First-principles data

MVS gives L12 FePt3 (space group Pm-3m) (remark: not the ground state) a density of states within about 0.2 eV of the Fermi level of 0.587 states/eV per atom, a mean Fermi velocity of 4.589 10⁵ m/s, a spin polarisation near the Fermi level of -54.46 % and a largest spin moment on one atom of 3.518 μB. Experiment gives FePt3 (Pm-3m) an ordered moment of 3.3 μB (Cu3Au type, for Fe, 0 K, saturation moment).
DFT-PBEsol predicts that BaPd3O4 (space group Cmmm) has a density of states within about 0.2 eV of the Fermi level of 0.716 states/eV per atom.
DFT-PBEsol predicts that MoPt<sub>3</sub> (space group Pm-3m, no. 221) (-0.75% biaxial strain in the (001) plane) has a density of states within about 0.2 eV of the Fermi level of 1.154 states/eV per atom, a mean Fermi velocity of 3.005 10⁵ m/s, a spin polarisation near the Fermi level of 12.63 %, a largest spin moment on one atom of 1.159 μB, an energy relative to the unstrained cell of 1.981 meV/atom and a mean in-plane stress, positive in tension of -2.629 GPa.
DFT (r2SCAN) predicts that FeNi6Sb (space group P4/mmm) has a density of states within about 0.2 eV of the Fermi level of 0.671 states/eV per atom, a spin polarisation near the Fermi level of -54.26 % and a largest spin moment on one atom of 3.212 μB.
r2SCAN+D3(BJ) gives TlGaSTe (space group P3m1, no. 156) (+3% biaxial strain in the (0001) plane) a density of states within about 0.2 eV of the Fermi level of 0.060 states/eV per atom, an energy relative to the unstrained cell of 10.99 meV/atom and a mean in-plane stress, positive in tension of 2.015 GPa.
DFT (LDA) gives Mo<sub>3</sub>Rh<sub>4</sub>Ni (space group Cmm2, no. 35) a density of states within about 0.2 eV of the Fermi level of 1.010 states/eV per atom.
DFT (r2SCAN) predicts that Hf<sub>3</sub>Zr<sub>2</sub>N<sub>4</sub> (space group C2/m, no. 12) (at 7.5 GPa) has a density of states within about 0.2 eV of the Fermi level of 0.332 states/eV per atom.
hybrid DFT (HSE06) gives MgCu4Sn-type MgYNi<sub>4</sub> a density of states within about 0.2 eV of the Fermi level of 0.361 states/eV per atom.
hybrid DFT (HSE06) predicts that LiScHfCoCu<sub>2</sub>Al<sub>3</sub> (space group Pm, no. 6) has a density of states within about 0.2 eV of the Fermi level of 0.400 states/eV per atom.
DFT (r2SCAN) gives UV<sub>2</sub> (space group Fd-3m, no. 227) (+1.5% uniaxial strain along [001]) a density of states within about 0.2 eV of the Fermi level of 1.828 states/eV per atom, an energy relative to the unstrained cell of 1.844 meV/atom and a uniaxial stress, positive in tension of 2.468 GPa.
DFT (LDA) predicts that Pd<sub>2</sub>CuSn (space group P4/mmm, no. 123) (at 4 GPa) has a density of states within about 0.2 eV of the Fermi level of 0.393 states/eV per atom and a mean Fermi velocity of 6.898 10⁵ m/s.
MVS gives FeNi<sub>2</sub>Te<sub>4</sub> (space group C2/m, no. 12) a density of states within about 0.2 eV of the Fermi level of 0.772 states/eV per atom, a spin polarisation near the Fermi level of -29.92 % and a largest spin moment on one atom of 2.449 μB.
HISS gives Pd2NiSn4 (space group R-3m) (+3% uniaxial strain along [1-100]) a density of states within about 0.2 eV of the Fermi level of 0.272 states/eV per atom, an energy relative to the unstrained cell of 3.521 meV/atom and a uniaxial stress, positive in tension of 1.773 GPa.
DFT (LDA) gives CoIr<sub>5</sub>Si<sub>3</sub> (space group I-4m2, no. 119) a density of states within about 0.2 eV of the Fermi level of 0.990 states/eV per atom.
DFT-PBEsol predicts that AcAuTeO<sub>6</sub> (space group P312, no. 149) (on the lattice of AcCuTeO6) (remark: doubtful: a missing or small moment may come from starting with too little spin, or none) has a density of states within about 0.2 eV of the Fermi level of 0.897 states/eV per atom.
MS-PBEl gives TaCoNi<sub>2</sub>Al<sub>4</sub> (space group P4/mmm, no. 123) a density of states within about 0.2 eV of the Fermi level of 0.372 states/eV per atom, a spin polarisation near the Fermi level of -5.72 % and a largest spin moment on one atom of 1.145 μB.
DFT-PBEsol gives A15 Cr<sub>3</sub>Rh (space group Pm-3n, no. 223) (+1.5% shear strain between [110] and [001]) a density of states within about 0.2 eV of the Fermi level of 1.584 states/eV per atom, an energy relative to the unstrained cell of 0.697 meV/atom and a shear stress of 1.222 GPa.
rSCAN gives Pt<sub>2</sub>Ge<sub>3</sub> (space group P6<sub>3</sub>/mmc, no. 194) a density of states within about 0.2 eV of the Fermi level of 0.347 states/eV per atom.
WC gives Li<sub>3</sub>SbTe<sub>4</sub> (space group Cmmm, no. 65) a density of states within about 0.2 eV of the Fermi level of 0.226 states/eV per atom.
r2SCAN-L gives Sr2Au6In (space group Fm-3m) (remark: doubtful) a density of states within about 0.2 eV of the Fermi level of 0.236 states/eV per atom.
mTASK gives GaAl<sub>2</sub>BAs<sub>4</sub> (space group Imm2, no. 44) a density of states within about 0.2 eV of the Fermi level of 0.249 states/eV per atom.
WC predicts that Co5Cu3 (space group R-3m) has a density of states within about 0.2 eV of the Fermi level of 1.080 states/eV per atom, a spin polarisation near the Fermi level of -71.72 % and a largest spin moment on one atom of 1.610 μB.
DFT-PBEsol gives Sc<sub>2</sub>RuCu (space group Fm-3m, no. 225) a density of states within about 0.2 eV of the Fermi level of 0.544 states/eV per atom, a mean Fermi velocity of 5.484 10⁵ m/s, a shear modulus (Hill average) of 49.37 GPa, a Young's modulus (Hill average) of 131.3 GPa, an elastic constant C11 of 177.3 GPa and an elastic constant C12 of 103.5 GPa.
DFT (r2SCAN) predicts that V5CrRu4 (space group P4/mmm) has a density of states within about 0.2 eV of the Fermi level of 1.112 states/eV per atom, a shear modulus (Hill average) of 104.4 GPa, a Young's modulus (Hill average) of 277.1 GPa, an elastic constant C11 of 416.6 GPa, an elastic constant C12 of 187.5 GPa and an elastic constant C13 of 195.5 GPa.